Relaxed structures from a DFT study of interstitial C near the interface of nitrided SiO2 on the polar faces of 4H-SiC

They can include metastable forms and reference structures, such as a clean host or a free molecule. Learned potentials proposed many of the starting structures, and made any amorphous part.

A periodic cell (C167H6N26O124Si244, charge -1, net moment 1 μB), relaxed in HSE06:
567
Lattice="10.6704 11.089 0 -11.524 11.089 0 -0.4669 -0.38 26.8402" pbc="T T T"
C -3.517 11.742 0.579
C 7.569 11.792 0.565
C 3.309 7.289 0.705
C 0.209 7.937 0.693
C -9.484 13.147 0.73
C 1.618 13.148 0.737
C 2.859 18.379 0.717
C -0.235 19.026 0.702
C -0.962 2.934 0.833
C -4.762 6.514 0.775
C 6.331 6.648 0.778
C -1.365 14.005 0.841
C 1.215 5.058 0.888
N -2.714 8.767 0.922
N 8.391 8.805 0.912
N -5.685 9.553 0.907
N 5.406 9.587 0.907
N -0.539 10.956 0.93
N 10.553 10.969 0.927
C 0.788 16.143 0.894
N -1.847 5.817 1.042
N -8.642 10.242 0.971
N 2.459 10.249 0.972
N -6.501 12.448 0.978
N 4.587 12.471 0.96
N 6.674 14.696 1.004
N -7.374 15.341 1.02
N 3.771 15.372 1.005
N -2.282 16.89 1.046
N -4.311 14.559 1.153
Si -5.622 15.827 1.213
Si -6.071 7.849 1.316
Si 5.037 7.867 1.334
Si 2.005 8.541 1.34
Si -1.042 9.275 1.321
Si -3.983 9.986 1.288
Si 7.108 10.008 1.279
Si -1.782 12.204 1.34
Si 9.311 12.219 1.334
Si -1.475 20.379 1.326
Si 0.777 3.33 1.447
Si 2.96 5.499 1.441
Si -3.048 7.065 1.431
Si -6.951 10.752 1.4
Si 4.146 10.761 1.396
Si -9.939 11.414 1.376
Si 1.161 11.407 1.383
Si -4.807 12.933 1.429
Si 6.262 12.989 1.377
Si -7.757 13.673 1.4
Si 3.341 13.677 1.392
Si -3.49 18.17 1.399
Si 1.561 19.634 1.355
Si -2.316 4.13 1.463
Si -0.153 6.242 1.488
Si 0.353 14.412 1.456
Si -2.718 15.18 1.502
Si 5.419 15.863 1.463
Si 2.518 16.603 1.451
Si -0.6 17.327 1.493
C -6.103 7.764 3.227
C 4.99 7.786 3.238
C 1.996 8.493 3.242
C -0.967 9.23 3.232
C -3.965 10.012 3.216
C 7.134 10.028 3.207
C -1.834 12.211 3.242
C 9.263 12.217 3.236
C -5.654 15.9 3.236
C -1.393 20.325 3.235
C 0.754 3.329 3.313
C -2.26 4.082 3.326
C 2.888 5.562 3.311
C -0.114 6.283 3.339
C -3.117 7.047 3.304
C -6.954 10.716 3.284
C 4.143 10.734 3.28
C -9.939 11.464 3.269
C 1.157 11.464 3.272
C -4.81 12.902 3.308
C 6.29 12.941 3.266
C -7.805 13.664 3.29
C 3.292 13.678 3.285
C 0.33 14.417 3.322
C 5.433 15.912 3.327
C 2.458 16.649 3.318
C -0.543 17.371 3.343
C -3.541 18.146 3.287
C 1.564 19.58 3.25
C -2.664 15.168 3.357
Si 0.308 1.601 3.899
Si 2.467 3.826 3.923
Si -0.541 4.556 3.937
Si -3.536 5.321 3.941
Si 4.612 6.041 3.881
Si 1.602 6.781 3.919
Si -1.403 7.53 3.921
Si -4.396 8.287 3.882
Si 6.702 8.292 3.872
Si -7.39 8.996 3.885
Si 3.712 9.002 3.886
Si 0.728 9.732 3.885
Si -2.256 10.477 3.866
Si 8.841 10.481 3.862
Si -5.248 11.206 3.919
Si 5.854 11.224 3.896
Si -8.23 11.952 3.913
Si 2.864 11.956 3.912
Si -0.123 12.688 3.904
Si -3.113 13.431 3.917
Si 7.987 13.435 3.908
Si -6.081 14.188 3.887
Si 5.006 14.173 3.916
Si 2.033 14.914 3.933
Si -3.98 16.406 3.904
Si 4.158 17.146 3.925
Si 1.163 17.872 3.925
Si -1.839 18.621 3.916
Si 0.297 20.825 3.889
Si -0.965 15.647 3.955
C 0.304 1.603 5.791
C 2.452 3.83 5.807
C -0.544 4.564 5.815
C -3.537 5.319 5.819
C 4.589 6.055 5.787
C 1.592 6.788 5.809
C -1.407 7.532 5.806
C -4.4 8.274 5.788
C 6.7 8.28 5.782
C -7.386 8.995 5.791
C 3.71 9.002 5.791
C 0.73 9.731 5.784
C -2.259 10.472 5.771
C 8.839 10.476 5.768
C -5.248 11.21 5.813
C 5.852 11.223 5.797
C -8.23 11.954 5.806
C 2.866 11.96 5.804
C -0.123 12.691 5.795
C -3.106 13.431 5.807
C 7.989 13.435 5.799
C -6.086 14.179 5.791
C 5.01 14.177 5.804
C 2.026 14.919 5.815
C -0.965 15.655 5.829
C -3.966 16.409 5.802
C 4.156 17.146 5.81
C 1.164 17.876 5.814
C -1.833 18.622 5.805
C 0.303 20.821 5.787
Si 0.743 3.331 6.412
Si -2.259 4.079 6.413
Si 2.887 5.56 6.41
Si -0.122 6.3 6.414
Si -3.115 7.044 6.427
Si -6.101 7.778 6.428
Si 4.998 7.775 6.413
Si 2.011 8.509 6.429
Si -0.976 9.253 6.418
Si -3.966 9.99 6.42
Si 7.132 9.992 6.412
Si -6.956 10.72 6.426
Si 4.144 10.724 6.421
Si -9.938 11.454 6.406
Si 1.157 11.454 6.406
Si -1.831 12.193 6.404
Si 9.268 12.193 6.4
Si -4.817 12.944 6.419
Si 6.284 12.943 6.424
Si -7.787 13.686 6.41
Si 3.305 13.685 6.42
Si 0.314 14.419 6.421
Si -2.69 15.171 6.407
Si -5.667 15.908 6.415
Si 5.429 15.907 6.43
Si 2.452 16.648 6.424
Si -0.552 17.391 6.42
Si -3.545 18.131 6.417
Si 1.582 19.597 6.431
Si -1.404 20.341 6.416
C -1.405 1.101 8.28
C 0.74 3.334 8.296
C -2.266 4.086 8.285
C -5.247 4.818 8.318
C 2.883 5.56 8.294
C -0.13 6.306 8.292
C -3.113 7.041 8.319
C -6.103 7.774 8.319
C 4.995 7.773 8.31
C -9.09 8.508 8.329
C 2.008 8.508 8.328
C -0.975 9.257 8.312
C -3.967 9.989 8.312
C 7.13 9.992 8.307
C -6.957 10.721 8.322
C 4.142 10.724 8.318
C 1.16 11.449 8.286
C -9.938 11.45 8.286
C -1.831 12.188 8.282
C -4.816 12.948 8.312
C 6.283 12.948 8.314
C -7.787 13.689 8.292
C 3.31 13.689 8.298
C 0.314 14.421 8.302
C -2.695 15.176 8.283
C -5.673 15.908 8.311
C 2.454 16.648 8.302
C -0.558 17.397 8.296
C -3.541 18.131 8.314
C -1.403 20.347 8.312
Si -1 2.834 8.866
Si -3.962 3.589 8.937
Si 1.17 5.094 8.886
Si -1.825 5.801 8.933
Si -4.822 6.543 8.946
Si -2.681 8.769 8.942
Si -5.675 9.491 8.95
Si 5.423 9.49 8.945
Si -11.638 10.98 8.936
Si -0.54 10.98 8.937
Si -3.536 11.715 8.935
Si 7.563 11.714 8.935
Si -6.524 12.453 8.939
Si 4.574 12.451 8.942
Si -9.484 13.165 8.885
Si 1.612 13.163 8.89
Si -1.43 13.924 8.865
Si -4.391 14.68 8.933
Si -7.375 15.414 8.944
Si 0.739 16.183 8.892
Si -2.255 16.891 8.932
Si -5.249 17.632 8.941
Si -3.11 19.857 8.939
Si -7.808 7.276 8.959
Si 3.292 7.275 8.954
Si 0.295 8.018 8.953
Si -8.666 10.232 8.958
Si 2.433 10.232 8.956
Si 3.72 15.413 8.951
Si -0.134 19.108 8.955
C -1.01 2.833 10.714
C 1.169 5.107 10.748
C -9.476 13.154 10.746
C 1.622 13.154 10.749
C -1.438 13.923 10.714
C -3.956 3.596 10.831
C -1.823 5.799 10.834
C -4.82 6.543 10.84
C -2.68 8.778 10.834
C -5.682 9.481 10.848
C 5.415 9.482 10.847
C -11.631 10.991 10.841
C -0.533 10.991 10.841
C -3.534 11.721 10.831
C 7.563 11.721 10.832
C -6.53 12.453 10.834
C 4.568 12.453 10.836
C -4.384 14.686 10.828
C 0.74 16.196 10.752
C -2.251 16.889 10.834
C -5.247 17.633 10.838
C -3.108 19.867 10.834
C -7.816 7.268 10.865
C 3.282 7.269 10.862
C 0.28 8.016 10.861
C -8.674 10.227 10.868
C 2.425 10.227 10.867
C -7.375 15.417 10.854
C 3.722 15.416 10.858
C -0.147 19.106 10.863
Si 0.735 3.334 11.138
Si 0.306 14.422 11.139
Si -1.387 1.143 11.434
Si -2.229 4.063 11.435
Si -3.105 7.046 11.432
Si -1.814 12.232 11.433
Si -4.823 12.962 11.435
Si 6.275 12.961 11.438
Si -2.658 15.152 11.433
Si -3.533 18.136 11.432
Si -5.231 4.821 11.476
Si 2.846 5.54 11.486
Si -0.118 6.275 11.486
Si -6.11 7.75 11.491
Si 4.987 7.75 11.49
Si -9.112 8.494 11.485
Si 1.986 8.493 11.483
Si -0.978 9.28 11.473
Si -3.976 9.999 11.451
Si 7.12 9.999 11.451
Si -6.956 10.725 11.458
Si 4.141 10.724 11.459
Si -9.933 11.484 11.5
Si 1.165 11.483 11.501
Si -7.818 13.69 11.456
Si 3.279 13.688 11.46
Si -5.657 15.911 11.474
Si 2.418 16.628 11.488
Si -0.547 17.364 11.486
Si -1.406 20.37 11.475
C 0.734 3.33 12.862
C 0.307 14.418 12.863
C -1.37 1.173 13.333
C -3.098 7.06 13.294
C -3.988 10.01 13.336
C 7.108 10.011 13.338
C -6.961 10.712 13.347
C 4.136 10.712 13.35
C -1.797 12.262 13.331
C -4.84 12.975 13.303
C 6.257 12.975 13.307
C -3.524 18.149 13.297
C -2.194 4.051 13.353
C -5.192 4.832 13.389
C 2.823 5.503 13.424
C -0.129 6.253 13.439
C -6.129 7.721 13.411
C 4.968 7.722 13.412
C -9.13 8.484 13.369
C 1.966 8.485 13.368
C -0.987 9.315 13.381
C -7.836 13.704 13.364
C 3.261 13.703 13.368
C -2.62 15.14 13.35
C -5.617 15.922 13.389
C 2.396 16.59 13.424
C -0.556 17.341 13.439
C -1.413 20.404 13.385
C -9.933 11.507 13.487
C 1.164 11.508 13.488
Si 0.358 1.842 13.886
Si -2.691 2.36 13.919
Si 2.21 3.737 13.877
Si -0.373 4.383 13.89
Si -3.434 5.334 13.915
Si -1.421 7.585 13.948
Si -7.414 8.983 13.922
Si 3.681 8.983 13.924
Si -2.297 10.558 13.94
Si 8.8 10.557 13.943
Si -5.269 11.252 13.935
Si 5.827 11.253 13.94
Si -0.069 12.93 13.886
Si -3.118 13.449 13.916
Si 1.783 14.825 13.878
Si -0.801 15.471 13.889
Si -3.857 16.422 13.918
Si -6.547 5.962 14.047
Si 4.551 5.962 14.048
Si -4.398 8.265 13.962
Si 6.699 8.265 13.963
Si -8.19 11.98 13.993
Si 2.907 11.979 14
Si -6.102 14.219 13.982
Si 4.994 14.219 13.985
Si -1.846 18.673 13.952
Si 1.565 6.735 14.078
Si -10.378 9.744 14.062
Si 0.716 9.746 14.06
Si 1.138 17.821 14.078
C 0.734 3.302 15.175
C 0.306 14.39 15.175
H -4.384 8.26 15.442
H 6.714 8.26 15.444
O -3.148 5.463 15.529
O -7.61 8.939 15.545
O 3.477 8.943 15.546
O -3.557 16.546 15.53
O -2.71 2.197 15.558
O -2.552 10.748 15.574
O 8.542 10.747 15.576
O -7.886 12.063 15.615
O 3.212 12.065 15.623
O -3.137 13.286 15.554
O 4.546 5.674 15.688
N -1.6 7.788 15.659
N -5.226 11.505 15.676
N 5.869 11.509 15.681
N -6.149 14.197 15.743
N 4.945 14.201 15.747
O 4.116 16.766 15.686
N -2.012 18.869 15.665
N 0.728 9.436 15.805
N 0.315 20.517 15.806
N 1.624 6.805 15.858
N 1.204 17.885 15.856
Si -3.608 11.854 16.181
Si 7.488 11.854 16.185
H 0.719 3.274 16.263
Si -8.965 8.437 16.279
Si 2.12 8.448 16.283
Si -6.47 12.558 16.274
Si 4.627 12.563 16.284
H 0.29 14.362 16.263
Si -2.121 6.335 16.421
Si -2.532 17.416 16.427
O -0.751 5.459 16.685
Si -0.629 8.789 16.684
Si -6.511 15.588 16.726
Si 4.582 15.592 16.726
O -1.163 16.54 16.704
Si -1.037 19.867 16.689
Si 0.595 6.271 17.165
Si 0.188 17.35 17.176
O -4.985 5.2 17.7
O -2.89 6.788 17.737
O 0.018 7.698 17.708
O -5.407 16.281 17.702
O -3.31 17.873 17.737
O -0.391 18.777 17.715
O -8.51 8.43 17.807
O 2.573 8.46 17.81
O -1.334 9.704 17.817
O -3.626 11.982 17.759
O 7.469 11.977 17.762
O -7.597 15.018 17.829
O 3.5 15.028 17.836
O -1.727 20.792 17.818
O -6.629 12.597 17.885
O 4.473 12.615 17.899
Si -4.24 6.378 18.51
Si -4.65 17.449 18.519
O 1.124 5.675 18.598
O 0.745 16.755 18.602
O -5.153 7.706 18.677
O 5.962 7.686 18.709
Si -7.534 13.664 18.731
Si 3.564 13.68 18.746
O 0.254 0.683 18.828
O -0.148 11.753 18.79
O -9.024 13.08 18.923
O 2.077 13.09 18.93
Si -1.094 10.496 19.199
Si 10.007 10.485 19.21
Si -8.644 8.868 19.339
O -9.059 10.428 19.342
O -5.077 10.363 19.308
O 6.004 10.354 19.304
Si -3.914 11.497 19.263
Si 7.18 11.475 19.261
Si 2.457 8.875 19.351
O 2.072 10.444 19.387
Si -9.819 11.845 19.549
Si 1.283 11.85 19.547
Si -5.576 8.866 19.729
Si 5.527 8.854 19.746
O 8.552 10.816 19.743
O -2.531 10.866 19.76
O -3.694 5.849 19.925
O -4.082 16.902 19.919
Si 0.633 6.415 20
O -7.166 8.809 19.973
O 3.936 8.777 19.981
Si 0.253 17.471 20.018
O -1.008 6.262 20.089
O 1.403 7.864 20.064
O -4.121 12.837 20.133
O 6.987 12.815 20.138
O -1.38 17.278 20.072
O 0.995 18.936 20.074
O -6.903 13.833 20.193
O 4.17 13.867 20.222
O -0.39 9.859 20.55
O -0.814 20.941 20.566
Si -2.327 5.543 20.734
Si -2.716 16.613 20.737
O -2.204 3.914 20.808
O -2.635 14.987 20.885
O -4.894 8.48 21.132
O -10.098 11.981 21.148
O 0.959 12.011 21.137
O 6.226 8.508 21.152
Si -3.196 2.733 21.319
O 1.108 5.697 21.365
Si -3.653 13.809 21.353
O 0.735 16.783 21.407
Si -6.437 13.663 21.728
Si 4.677 13.715 21.747
Si -10.893 10.724 21.826
Si 0.187 10.737 21.812
O -5.039 14.472 21.893
O 6.096 14.488 21.869
O 7.61 10.515 22.113
O -2.564 6.107 22.218
O -3.488 10.425 22.153
O -6.061 12.145 22.174
O 4.981 12.189 22.203
O -2.898 17.277 22.183
O -2.452 1.906 22.498
Si -4.487 9.215 22.496
Si 6.662 9.274 22.49
O -2.934 12.938 22.515
O -7.655 14.088 22.674
O 3.542 14.247 22.747
O -0.573 0.124 22.759
O -9.85 9.961 22.801
O 1.247 9.984 22.772
O -1.019 11.198 22.755
Si 1.18 5.758 22.973
Si -2.577 11.437 23.009
Si 8.542 11.485 22.992
Si 0.829 16.883 23.015
O -5.765 9.809 23.27
O 5.391 9.857 23.28
O 1.685 4.299 23.407
O -3.75 8.157 23.419
O 7.496 8.266 23.395
O -5.191 16.999 23.442
Si -3.778 17.769 23.425
Si -3.389 6.602 23.495
O 2.179 6.91 23.473
O 1.386 15.47 23.532
O 1.874 18.021 23.477
Si -6.225 11.323 23.56
Si 4.862 11.34 23.577
O -4.734 5.723 23.682
O -0.205 6.08 23.728
O -0.557 17.2 23.769
Si 3.092 3.693 23.9
O -7.785 11.308 23.883
O 3.309 11.258 23.925
Si 2.739 14.775 24.035
Si -9.066 10.39 24.162
Si 1.99 10.377 24.164
O 4.043 4.902 24.328
O 4.478 7.502 24.431
O 8.178 11.136 24.546
Si 5.177 6.038 24.573
O -2.913 11.096 24.57
O -6.543 7.336 24.695
Si -5.832 5.886 24.845
O -2.506 6.53 24.827
Si -8.138 7.543 24.81
Si 2.901 7.548 24.758
O -5.376 11.937 24.81
O 5.706 11.988 24.818
O 3.742 15.796 24.782
O -2.948 17.574 24.782
O 2.381 9.045 24.95
O -8.57 9.074 24.93
Si -1.018 6.044 25.121
O -9.996 11.282 25.122
O 1.053 11.268 25.115
O 2.219 13.646 25.068
O -8.893 13.725 25.052
Si -1.451 17.131 25.12
O -0.046 2.191 25.241
O -0.471 13.293 25.241
O -2.821 2.371 25.382
O -3.238 13.427 25.393
O -1.149 4.475 25.517
Si -3.918 11.936 25.549
Si 7.176 11.965 25.533
O -1.573 15.56 25.512
Si 1.448 1.711 25.69
Si 0.999 12.773 25.701
Si -1.361 2.914 25.861
Si -1.794 14 25.871
O 2.622 6.717 26.13
O -0.308 7.129 26.136
O -0.779 18.231 26.145
O -5.015 5.883 26.229
C -5.739 16.851 26.224
O 2.094 17.823 26.153
O -5.795 15.507 26.321
H 0.786 4.685 26.639
H 0.355 15.769 26.644
